amorphous SrTiO3, reaction Ti-O + H2 → Ti-H + H-O of one molecule with one Ti-O bond, at one 1.8 Å bond picked as typical, with the attacked Ti bonded to 4 O, and the leaving O to 1 Ti and 4 Sr at angles of 83°, 86°, 106° and 120° to the bond by transition-state theory on r²SCAN+rVV10 (remark: not checked against measurements; a learned potential made the glass; other bonds change too; reducing the cations instead may be far more favourable; the attacked bond doesn't fully break; no tunnelling or back reaction) → log10 of the prefactor in s⁻¹ (including the zero-point term, 25 °C) 12.6, log10 of the prefactor in s⁻¹ (including the zero-point term, 400 °C) 12.2, log10 of the prefactor in s⁻¹ (including the zero-point term, 900 °C) 12.0
surface step Si3H8* → SiH3SiH2* + SiH3* on Si-terminated tetragonal MoSi2(112) with a preadsorbed C6H6 coverage of 1.8 nm⁻², 1.65 nm² cell by optB88-vdW//rev-vdW-DF2 (remark: not checked against measurements; an adsorbed state may be short-lived) → reaction energy (each species adsorbed separately) -0.83 eV
reaction of WO(OH)Cl3 with H2O to form WO(OH)2Cl2 and HCl in the gas phase by transition-state theory with Eckart tunneling on PBE0-D3(BJ)//ωB97X-D3(BJ) (remark: the same calculation in ωB97M-V missed its lab check on rates) → log10 of the rate constant in cm³ molecule⁻¹ s⁻¹ (100 °C, high-pressure limit) -14.0, log10 of the rate constant in cm³ molecule⁻¹ s⁻¹ (200 °C, high-pressure limit) -14.0, log10 of the rate constant in cm³ molecule⁻¹ s⁻¹ (300 °C, high-pressure limit) -13.9, log10 of the rate constant in cm³ molecule⁻¹ s⁻¹ (400 °C, high-pressure limit) -13.9
Ca at the Σ5 (310)[001] symmetric tilt grain boundary in bcc Mo, one solute atom per 0.78 nm² by r2SCAN (remark: not checked against measurements) → free-surface segregation energy from a substitutional site in bulk Mo (negative if bound) (solute at its most stable site on either fracture surface) -4.54 eV
amorphous In-Zn oxide (In:Zn = 5:1), O atom (bonded to 4 In at 2.12 to 2.39 Å), defect-free, quenched sample 3 by LAK on r²SCAN geometries (remark: such values missed their lab check; a learned potential made the glass; the sign means little, as η is near 1) → quadrupole coupling C_Q of ¹⁷O -2.58 MHz
4H-SiC, point defect Ir_Si, 4H polytype, charge -1, spin 1, on the hexagonal site of Si, about Cs symmetry, nucleus: C with 3 Si at 1.84 Å and 1 Ir at 2.08 Å, 2.08 Å from the atom with the most spin by DD-PBE0 on HSE06 geometries (remark: the ground state is unsure) → isotropic ¹³C hyperfine coupling a 12.1 MHz, axial ¹³C hyperfine coupling b (A∥ = a + 2b) 5.18 MHz, net spin on the atom (in its Voronoi cell) 0.150 electrons
amorphous indium gallium zinc oxide with an atomic ratio of In:Ga:Zn = 1:3:2, O atom (neighbours Ga at 1.96 Å (which has 5 O), Zn at 2.04 Å (5 O), In at 2.11 Å (6 O), Ga at 2.16 Å (5 O)), defect-free, quenched sample 8, 1 eV broadening, energy scale calibrated to ZnO's measured peak by r²SCAN with a full core hole (remark: not checked against measurements; a learned potential made the glass) → peak cross-section of the O K-edge absorption (1st of 4 peaks) 0.97 Mb, peak cross-section of the O K-edge absorption (2nd of 4 peaks) 0.80 Mb, peak cross-section of the O K-edge absorption (3rd of 4 peaks) 0.56 Mb, peak cross-section of the O K-edge absorption (4th of 4 peaks) 0.47 Mb
Si–O bond cleavage by aqueous OH⁻ in the low-k organosilicate cluster model Si(CH3)(OH)2-OSiH3, 6 further explicit waters, etchant at 1 mol/L, associative path by r²SCAN-D4/SMD//B3LYP-D4 (remark: this method missed its lab check) → Gibbs energy of the reactant complex relative to the separated reactants (25 °C) -20.4 kJ/mol, Gibbs energy of the first transition state relative to the separated reactants (Si-O forms, 25 °C) 42.5 kJ/mol, Gibbs energy of the intermediate relative to the separated reactants (adduct, 25 °C) 24.2 kJ/mol, Gibbs energy of the second transition state relative to the separated reactants (Si-O breaks, 25 °C) 36.6 kJ/mol, Gibbs energy of the product complex relative to the separated reactants (25 °C) -23.6 kJ/mol
As vacancy near the interface of Al2O3 on cation-terminated In0.5Ga0.5As(001), 7.9 Å into the In0.5Ga0.5As from interface 1, the upper cation-terminated (001) face of In0.5Ga0.5As against Al2O3, at a site bonded to 2 Ga + 2 In by HISS (remark: one site in one model; one charge is only metastable; the defect moves or rebonds away from this site; not converged with the cell's size; the same calculation in HSE06 missed its lab check) → transition level above valence band of In0.5Ga0.5As (-1/-3) 1.27 eV, transition level above valence band of In0.5Ga0.5As (-2/-3) 1.14 eV
gaseous SiCl4(PMe3), name: tetrachloro(trimethylphosphine)silicon by G0W0@ωB97X-D3(BJ)//ωB97X-D3(BJ) → binding energy of occupied level 7 (counted from the highest, with levels of like energy grouped) 14.2 eV, binding energy of occupied level 8 (counted from the highest, with levels of like energy grouped) 14.7 eV, binding energy of occupied level 9 (counted from the highest, with levels of like energy grouped) 15.2 eV, binding energy of occupied level 10 (counted from the highest, with levels of like energy grouped) 15.9 eV, binding energy of occupied level 11 (counted from the highest, with levels of like energy grouped) 16.2 eV, binding energy of occupied level 12 (counted from the highest, with levels of like energy grouped) 17.1 eV
alpha-quartz SiO2, (F_O + S_O) complex, charge 0, spin 1/2, about C1 symmetry, nucleus: O with 2 Si at 1.62 Å, 3.3 Å from the atom with the most spin by r²SCAN on HSE06 geometries (remark: this charge is never the stable one) → quadrupole coupling eQVzz/h of ¹⁷O -5.13 MHz, net spin on the atom (in its Voronoi cell) 0.015 electrons
H2 adsorbed on the (0001) surface of Ru precovered with 1.9 Me-amd per nm², 1.59 nm² cell, Me-amd: N,N'-dimethylacetamidinate by rev-vdW-DF2 → shortest bond from adsorbate H to surface Ru 1.71 Å, H-H bond length within the adsorbate 0.98 Å
Pt(111)/a-HfO2/Pt(111), O atom (bonded to 3 Hf at 2.00 to 2.15 Å; 2.8 Å from the defect's centre; 3.1 Å into the amorphous HfO2 from the electrode's outer plane) at interstitial N (0.9 Å outside the electrode's outer plane) in a stack by r²SCAN ΔSCF (remark: atoms' shifts narrowly missed their lab check; one small model of the interface; the stack has a lower, rebuilt form) → core-level O 1s binding-energy shift (relative to the same atom without the defect) -0.03 eV
elementary step CHCCHCHC* + * → CCHCHC* + CH* on Al-terminated Ni2Al3(10-11) by optB88-vdW//rev-vdW-DF2 (remark: the same calculation in rev-vdW-DF2 missed its lab check) → activation barrier from the adsorbed reactant 1.40 eV
reaction of WOF4 with CH3CH2OH to form WO(CH3CH2O)F3 and HF in the gas phase by transition-state theory with Eckart tunneling on r²SCAN-D4//ωB97X-D3(BJ) (remark: the same calculation in ωB97M-V missed its lab check on rates; overstated, as the saddle lies below the reactants) → log10 of the rate constant in cm³ molecule⁻¹ s⁻¹ (100 °C, high-pressure limit) -13.2, log10 of the rate constant in cm³ molecule⁻¹ s⁻¹ (200 °C, high-pressure limit) -13.5, log10 of the rate constant in cm³ molecule⁻¹ s⁻¹ (300 °C, high-pressure limit) -13.7, log10 of the rate constant in cm³ molecule⁻¹ s⁻¹ (400 °C, high-pressure limit) -13.8
decomposition of surface-bound CHCO to surface-bound CHC and oxygen adatom on Ir(100) by r²SCAN+rVV10//rev-vdW-DF2 (remark: not checked against measurements) → reaction energy (each species adsorbed separately) -0.12 eV
orthorhombic Sb2Se3 [Pnma], P on Se's site, on the 4c site with 3 Sb neighbours at a mean 2.87 Å by HSE06 (remark: not checked against measurements) → highest stable charge 1 e, lowest stable charge -1 e
initially bare cubic TaN(100), then modified (N replaced by 3 F: 1.3 per nm²), recoil ejection of F from the surface, kick along the outward normal to the F atom, which has 1 F-Ta bond to the surface and is outermost, 0.77 nm² cell at 0 K by r2SCAN (remark: not checked against measurements) → frozen-atom removal energy (to take neutral F far away with every atom frozen) 6.12 eV
gaseous Co(CO)2(NO)(SMe2), name: dicarbonyl(dimethyl sulfide)(nitrosyl)cobalt by ωB97X-D3(BJ) → Hirshfeld charge on the Co atom -0.03 e, Hirshfeld charge on each carbonyl ligand -0.01 e, Hirshfeld charge on the nitrosyl ligand -0.20 e, Hirshfeld charge on the dimethyl sulfide ligand 0.25 e
a bilayer of boron phosphide on MoSSe (S-Mo-Se from the bottom) in AbA Ba stacking, sites lettered from the bottom, anions in capitals, strained to a common lattice by HSE06 on r²SCAN+rVV10 geometries (remark: not checked against measurements) → computed band gap 1.39 eV
zinc on the hafnium site near the interface of a-HfO2 on a-InGa3Zn2O8, 0.9 Å into the amorphous HfO2 from interface 2, at a site bonded to 6 O by HSE06 (remark: one site in one model; a metastable level; the glass itself may hold the carrier; includes a wider rearrangement of the stack; involves a charge at which the stack's own anions bond to each other; not converged with the cell's size; this method missed its lab check) → transition level above valence band of amorphous InGa3Zn2O8 (+1/0) 0.29 eV, transition level below conduction band of amorphous InGa3Zn2O8 (+1/0) 2.57 eV, transition level above valence band of amorphous HfO2 (+1/0) 0.22 eV, transition level below conduction band of amorphous HfO2 (+1/0) 5.33 eV
the gas-phase silylation RuOF4 + Si2Cl6 → RuO(SiCl3)F3 + SiCl3F by ωB97X-D3(BJ) → Ru-F distance (reacting bond in the first reactant) 1.83 Å, Ru-F Mayer bond order (reacting bond in the first reactant) 0.83, Hirshfeld charge on the Ru in the first reactant 1.00 e, Si-Si distance (reacting bond in the second reactant) 2.31 Å, Si-Si Mayer bond order (reacting bond in the second reactant) 0.90, Hirshfeld charge on the Si at the reaction site in the second reactant 0.24 e
amorphous ternary oxide containing gallium and zinc in a mole ratio of 1 to 2, Zn atom (bonded to 4 O at 1.94 to 1.97 Å), defect-free, quenched sample 5 by LAK on r²SCAN geometries (remark: such values missed their lab check; a learned potential made the glass) → quadrupole coupling C_Q of ⁶⁷Zn -19.6 MHz
bixbyite In2O3 [Ia-3], N on O's site next to Ti on In's site, charge +3, spin 1/2, on the In site with 6 O at a mean 2.19 Å, about C1 symmetry, nucleus: O with 4 In at 2.11 to 2.27 Å, 3.41 Å from the atom with the most spin by HSE06 → principal ¹⁷O hyperfine value (smallest in size) -0.36 MHz, principal ¹⁷O hyperfine value (middle in size) -0.42 MHz, principal ¹⁷O hyperfine value (largest in size) -7.44 MHz, core-polarization part of the isotropic ¹⁷O hyperfine coupling 1.90 MHz